Computed values

crystal & space group & case & theory & remark & result \\
\hline
LaGa$_3$ & Pm$\bar{3}$m, #221 & - & MACE-MPA-0 (machine-learned potential) & - & lowest optical phonon at the zone centre (negative if imaginary) 18.79 cm⁻¹ \\
Mn2SiO4 & Fd-3m & - & PET-OMat-S (machine-learned potential) & not the ground state & lowest optical phonon at the zone centre (negative if imaginary) 103.5 cm⁻¹ \\
alpha-cristobalite silica & P4$_1$2$_1$2, #92 & -2% uniaxial strain along [001] & non-SCC DFTB (tight binding) & - & lowest optical phonon at the zone centre (negative if imaginary) 48.00 cm⁻¹ \\
Ba$_2$IrO$_4$ & I4/mmm, #139 & - & DFT (r2SCAN) & - & lowest optical phonon at the zone centre (negative if imaginary) 95.65 cm⁻¹ \\
MgZn$_5$O$_6$ & Cm, #8 & - & rigid-ion Morse (force field) & - & lowest optical phonon at the zone centre (negative if imaginary) 80.82 cm⁻¹ \\
FeCo$_3$PtNi$_3$ & P$\bar{4}$m2, #115 & - & MACE-MPA-0 (machine-learned potential) & - & lowest optical phonon at the zone centre (negative if imaginary) 117.2 cm⁻¹ \\
cubic perovskite CaMoO$_3$ & Pm$\bar{3}$m, #221 & on the lattice of SrMoO3 & DFT (r2SCAN) & - & lowest optical phonon at the zone centre (negative if imaginary) -71.45 cm⁻¹ \\
CoCu$_2$Al & Immm, #71 & - & PET-OMat-S (machine-learned potential) & - & lowest optical phonon at the zone centre (negative if imaginary) -39.05 cm⁻¹ \\
Sc$_2$ZnPb & P4/mmm, #123 & - & DFT (PBEsol) & - & lowest optical phonon at the zone centre (negative if imaginary) 86.25 cm⁻¹ \\
ScGaN2 & R-3m & - & DFT (r2SCAN) & - & lowest optical phonon at the zone centre (negative if imaginary) 138.3 cm⁻¹; mean electronic relative permittivity 8.047; long-wavelength refractive index (mean over directions) 2.837; birefringence (extraordinary less ordinary index) -0.060 \\
silver aluminum telluride (AgAlTe$_2$) & R3m, #160 & - & MACE-MPA-0 (machine-learned potential) & - & lowest optical phonon at the zone centre (negative if imaginary) 29.05 cm⁻¹ \\
perovskite potassium magnesium hydride & - & +0.75% biaxial strain in the (001) plane & DFT (PBEsol) & - & lowest optical phonon at the zone centre (negative if imaginary) 186.0 cm⁻¹ \\